First-principles data

compound; symmetry; case; method; remark; result; measured
Ta2Bi3N3O4; #119; -; PW91; doubtful: it includes the strain energy of another functional's geometry; energy of formation -0.9 eV per atom; -
BiLi2PF12; #2; lattice parameters set to Li2BiAsF12 values; GGA-PBE; -; calculated smallest direct gap 2.448 eV; -
Zr3Si3N8; #146; -; r²SCAN; -; mean electron mass 0.99 electron masses; -
NiPtPd2Fe4; #12; lattice parameters set to Fe4Co2PtNi values; GGA-PBE; -; "density of states within about 0.2 eV of the Fermi level 0.574 states/eV per atom; spin polarisation near the Fermi level -46.96 %; largest spin moment on one atom 2.738 μB"; -
Ir2NiSi6; I4/mmm; -; GGA-PBEsol; without LO-TO splitting; top optical phonon 404 cm⁻¹; -
gold (Au); #225; -; EAM (force field); -; highest zone-centre vibration of the computed cell 121.1 cm⁻¹; -
B3 aluminum phosphide; -; biaxial ε_∥ = +0.5%, (110) plane; r²SCAN; -; calculated smallest direct gap 3.676 eV; unstrained AlP (F-43m): smallest direct gap 3.6 eV (298 K, at zone centre)
HgZn3Se2Te2; Pmm2; -1% biaxial strain in the (001) plane; GGA-PBEsol; -; volume 26 Å³ per atom; -